Simulation summary

DFT-PBEsol predicts that Ba2SbTaO6 in R-3 (at 6 GPa) has a V/N of 14.5 Å3/atom.
DFT-r2SCAN gives ordered Sc0.25Ga0.25Al0.5N in P1 an effective mass of electrons of 0.31 m0.
DFT (LDA) gives TiIrGa in P63/mmc a V/N of 14.2 Å3/atom.
PET-OMat-S (machine-learned potential) gives Cu5AgP in P4/mmm a V/N of 13.5 Å3/atom.
MACE-MPA-0 (machine-learned potential) predicts that W4CoGaS8 in F-43m has an isotropic aggregate VP of 5.566 km/s, a transverse wave speed cT in a polycrystalline solid of 2.796 km/s and a ΘD (elastic) of 361.0 K.
HSE03 gives ZnY2Cu2 in P4/mbm (remark: doubtful) an average DOS within approximately ±0.2 eV of the Fermi level of 0.714 states/eV per atom.
DFT (LDA) predicts that SnSe2 in R-3m has a calculated bandgap of 0.28 eV. Experiment gives SnSe2 (P-3m1) a band gap of 1.03 eV (n-type).
DFT-r2SCAN predicts that Mg2CoCuO6 in R3 has a mass density of 4.671 g/cm3, a mean nearest-neighbour distance of 1.893 Å, a cell length a of 4.984 Å, a unit-cell parameter c of 13.24 Å and an average Co-site bond length (6 nearest neighbors) of 1.862 Å.
PET-OMat-S (machine-learned potential) gives Hf2Ni2Au in P4/mbm (-3% biaxial strain in the (100) plane) a V/N of 15.7 Å3/atom.
DFT (LDA) gives Cr2BiTe6 in P-31m (spins ferromagnetic) an average DOS within approximately ±0.4 eV of the Fermi level of 0.556 states/eV per atom, a spin polarization near the Fermi level of 11.30 % and a highest spin moment of any atom of 2.276 μ_B.
GFN1-xTB (tight binding) predicts that ordered ZrS1.5Se0.5 in Fmm2 (at 4 GPa) has an average DOS within approximately ±0.2 eV of the Fermi level of 1.286 states/eV per atom.
DFT-PBEsol gives Fe2Co in P-3m1 a V/N of 11.0 Å3/atom.
r²SCAN+SOC gives Ca2PtAu in Amm2 (+2.4% uniaxial strain along [100]) a calculated bandgap of 0.00 eV.
DFT-r2SCAN predicts that Pt6CuSb in I4/mmm has an average DOS within approximately ±0.4 eV of the Fermi level of 0.692 states/eV per atom.
DFT-PBEsol predicts that Nb4Mn3Fe in Pmmm (+1.6% biaxial strain in the (010) plane) has a cell length a of 3.080 Å, a lattice parameter b of 4.205 Å, a unit-cell parameter c of 8.669 Å, a mass density of 8.759 g/cm3, a mean nearest-neighbour distance of 2.606 Å and a distance from manganese to the closest atom in its first coordination shell of 2.606 Å.
r²SCAN+SOC predicts that Sc4Pd5In in P4/mmm has an average DOS within approximately ±0.2 eV of the Fermi level of 0.586 states/eV per atom.